First-principles data

Q: What does r²SCAN give for Mg2Co3Si (R-3m)?
A: The bulk modulus B is 129 GPa.

Task: estimate the r²SCAN result for Co5Pt2 (C2/m).
Answer: net magnetic moment μ 1.5 μB/atom

Task: estimate the r2SCAN with the RPA's correction result for a neutral tungsten vacancy defect in ordered W₀.₈₇₅Mo₀.₁₂₅ (Im3̄m).
Answer: formation energy of a neutral vacancy of the highest-electronegativity element, including the random phase approximation correction 3.93 eV

Task: estimate the BEEF-vdW, on RPBE's structures result for VAlB(010) (Cmcm).
Answer: BEEF-vdW hydrogen adsorption energy E_ads -0.41 eV, E_ads of OH (BEEF-vdW) -1.49 eV and ΔE_H* − ΔE_OH* (BEEF-vdW) 1.08 eV

Task: estimate the r²SCAN result for Sc₄BiS₂ (Cmcm).
Answer: shear elastic modulus 45 GPa and Young modulus 115 GPa

Q: What does RPBE give for Ti₃WC₄(011̄8) (R3̄m) (remark: on (01−18), O next to Ti, H to C)?
A: The RPBE dissociative adsorption energy of H₂O (adjacent fragments) is -0.35 eV.

Task: estimate the HSE06 result for Tm3Ag3Sb4 (I-43d) (remark: 4f levels left out).
Answer: theoretical band gap 1.0 eV

Q: What does r²SCAN give for TbNi₆Si₄ (P6̄m2)?
A: The shear elastic modulus is 81 GPa and the Young modulus is 212 GPa.

Q: What does r²SCAN give for Cu3PSe4 (Pmn21)?
A: The shear elastic modulus is 31 GPa and the Young modulus is 82 GPa.

Task: estimate the r²SCAN result for BiSc₃S₆ (Pnma).
Answer: cell volume per atom 22 Å³/atom

Task: estimate the DD-RSH-CAM with spin-orbit coupling result for potassium zirconate (Pnma).
Answer: theoretical E_g^dir − E_g (DD-RSH-CAM) 0.00 eV

Q: What does r2SCAN+rVV10 give for RbGe3As3 (Pnma)?
A: The bulk modulus B is 24 GPa.

Task: estimate the PBEsol result for SrRu2Sb2 (I4/mmm).
Answer: mass per unit volume 8.02 g cm⁻³, energy relative to competing phases 66 meV/atom and DOS at the Fermi level 0.34 per eV per atom

Task: estimate the r2SCAN+rVV10 result for Bi₃SbSe₆ (P2₁/m).
Answer: cell volume per atom 29 Å³/atom

Task: estimate the r2SCAN+U result for GeMoO2 (P2/c).
Answer: mass per unit volume 6.15 g cm⁻³, energy relative to competing phases 210 meV/atom and DOS at the Fermi level 0.14 per eV per atom

Q: What does r2SCAN+rVV10 give for Cd₂FeI₆ (P3̄1m)?
A: The net magnetic moment μ is 0.0 μB/atom.

Task: estimate the r²SCAN result for BaGdAgTe₃ (Cmcm).
Answer: ΔE_f -1.5 eV per atom

Q: What does r2SCAN+rVV10 give for Sc₂Rh₃Au₃ (Pmmm)?
A: The net magnetic moment μ is 0.0 μB/atom.

Q: What does PBEsol give for Sc₃ZrO (Cm)?
A: The shear elastic modulus is 48 GPa and the Young modulus is 123 GPa.

Task: estimate the r²SCAN result for Fe₂Al₃Si (Fd3̄m).
Answer: largest atom-resolved magnetic moment 1.27 Bohr magnetons, J_s 0.00 T, absolute DOS spin polarization at E_F 0.00 % and energy gain of the FM state over the most stable alternative spin configuration -39 meV per magnetic atom

Q: What does r²SCAN give for LuNi₂Si₂(104) (I4/mmm) (no spin)?
A: The surface energy per unit area is 1.8 J m⁻².

Q: What does r²SCAN give for a neutral nitrogen vacancy defect in Ta₃O₆N (Cm) (N-rich)?
A: The formation enthalpy is 3.5 eV.

Task: estimate the r2SCAN+D4 result for TaIrTe4 (Pmn21).
Answer: shear elastic modulus 18 GPa and Young modulus 46 GPa

Q: What does r²SCAN give for Nb₃B₂(001) (P4/mbm)?
A: The surface energy per unit area is 3.5 J m⁻².

Q: What does r²SCAN give for ThMnAl (Imma)?
A: The cell volume per atom is 21 Å³/atom.

Task: estimate the r²SCAN result for ErAuAl4Si2 (R-3m).
Answer: shear elastic modulus 55 GPa and Young modulus 139 GPa

Task: estimate the r²SCAN result for MgZnGeS₄ (I4̄).
Answer: net magnetic moment μ 0.0 μB/atom

Q: What does r²SCAN give for Y₂Pt₃Cu(101̄1) (R3̄m)?
A: The surface energy per unit area is 1.6 J m⁻².

Q: What does HSEsol give for In₃₁SbTe₃₂S₁₆ (Cm)?
A: The ΔE_f is -0.4 eV per atom.

Q: What does a fit to the RPA's screening (on r2SCAN's bands) give for Mg₂Al₂Se₄S (P3̄m1)?
A: The inverse screening length is 1.21 Å⁻¹.

Q: What does RPA, on RPBE's structures give for Zr₅CuSb₃(101̄0) (P6₃/mcm) (sites: 1)?
A: The RPA adsorption energy of CO is -1.94 eV.

Task: estimate the HSE06 result for HfZr₂N₄ (Cmcm).
Answer: N_v*K* for holes (HSE06) 1.4, hole mass m_h along the lowest-mass direction with the HSE06 hybrid functional 0.36 m_0, maximum effective mass of holes over all directions with the HSE06 hybrid functional 2.70 m_0, HSE06 minimum direct VB1–VB2 splitting near the VBM 0.35 eV, assured N_v*K* for holes (HSE06) 1.4 and assured valence-band density of states effective mass at the HSE06 level 1.05 m_0